We ran DFT-r2SCAN on YAgSe₂ (space group P2/m, No. 10) and found that its formation energy per atom is -1.43 eV atom⁻¹.

We ran DFT-r2SCAN on ZrVSb (space group I4/mmm, No. 139) and found that its formation energy per atom is -0.54 eV atom⁻¹.

When Ge₅Sn₃ (space group P4̄m2, No. 115) is calculated with DFT-PBEsol, the formation energy per atom is 0.06 eV atom⁻¹.

When Mg₃PbSe₄ (space group I4̄2m, No. 121) is calculated with DFT-PBEsol, the formation energy per atom is -0.95 eV atom⁻¹.